* C$_{4}$Sc$_{4}$Ta [R$\bar{3}$m, rhombohedral]: r2SCAN ρ$_{calc}$ 5.31 g cm⁻³, energy above the convex hull of competing phases 38 meV/atom, atomisation energy per atom 6.73 eV per atom, DOS at E$_{F}$ 0.31 per eV per atom
* CsO$_{6}$Ru$_{3}$ [P2$_{1}$/m, monoclinic]: r2SCAN ρ$_{calc}$ 5.32 g cm⁻³, energy above the convex hull of competing phases 38 meV/atom, atomisation energy per atom 4.87 eV per atom, DOS at E$_{F}$ 0.36 per eV per atom
* Cu7InAl6O14 [P63/m]: r2SCAN ρ$_{calc}$ 5.38 g cm⁻³, energy above the convex hull of competing phases 36 meV/atom, atomisation energy per atom 5.37 eV per atom
* C$_{8}$Mo$_{2}$N$_{7}$PtTa$_{8}$W$_{6}$ [P$\bar{6}$m2, hexagonal]: r2SCAN ρ$_{calc}$ 14.84 g cm⁻³, energy above the convex hull of competing phases 45 meV/atom, atomisation energy per atom 7.64 eV per atom, DOS at E$_{F}$ 0.18 per eV per atom
* BiSbTe [Pnma, orthorhombic]: r2SCAN+rVV10 ρ$_{calc}$ 7.67 g cm⁻³, energy above the convex hull of competing phases 64 meV/atom, atomisation energy per atom 2.70 eV per atom
* K$_{4}$Sb$_{3}$Te$_{8}$Y [P4$_{3}$32, cubic]: r2SCAN+rVV10 ρ$_{calc}$ 4.88 g cm⁻³, energy above the convex hull of competing phases 26 meV/atom
* Ga$_{2}$O$_{9}$Sn$_{2}$Ti$_{2}$ [Pbcn, orthorhombic]: r2SCAN ρ$_{calc}$ 4.98 g cm⁻³, atomisation energy per atom 5.48 eV per atom
* magnesium cobaltite [P4$_{1}$22, tetragonal]: r2SCAN+U ρ$_{calc}$ 5.03 g cm⁻³, energy above the convex hull of competing phases 75 meV/atom
* Li$_{11}$O$_{16}$Ti$_{5}$ [P$\bar{1}$, triclinic]: r2SCAN ρ$_{calc}$ 3.39 g cm⁻³, energy above the convex hull of competing phases 34 meV/atom, atomisation energy per atom 5.45 eV per atom
* Cd2TaF6 [P-1]: r2SCAN+rVV10 ρ$_{calc}$ 5.68 g cm⁻³, energy above the convex hull of competing phases 65 meV/atom, atomisation energy per atom 4.51 eV per atom
* CaLiLuMg$_{3}$N$_{4}$ [Pc, monoclinic]: r2SCAN ρ$_{calc}$ 4.74 g cm⁻³, energy above the convex hull of competing phases 46 meV/atom, atomisation energy per atom 4.32 eV per atom
* CuGeO$_{5}$Si [Pnnm, orthorhombic]: r2SCAN+U+rVV10 ρ$_{calc}$ 4.44 g cm⁻³, energy above the convex hull of competing phases 147 meV/atom
* BaHf$_{3}$Te$_{3}$Y$_{2}$ [I4/mmm, tetragonal]: r2SCAN ρ$_{calc}$ 7.87 g cm⁻³, energy above the convex hull of competing phases 165 meV/atom, atomisation energy per atom 5.02 eV per atom, DOS at E$_{F}$ 0.54 per eV per atom
* Fe$_{2}$Rb$_{2}$Te$_{4}$Zn [Ibam, orthorhombic]: r2SCAN+rVV10 ρ$_{calc}$ 5.14 g cm⁻³, atomisation energy per atom 3.21 eV per atom
* Be$_{2}$CuN$_{5}$P$_{2}$ [Cmc2$_{1}$, orthorhombic]: r2SCAN ρ$_{calc}$ 4.16 g cm⁻³, energy above the convex hull of competing phases 112 meV/atom, atomisation energy per atom 4.97 eV per atom
* normal spinel nickel aluminum oxide: r2SCAN ρ$_{calc}$ 4.44 g cm⁻³, energy above the convex hull of competing phases 70 meV/atom, atomisation energy per atom 5.95 eV per atom [expt.: density = 4.45 g/cm³ (293 K)]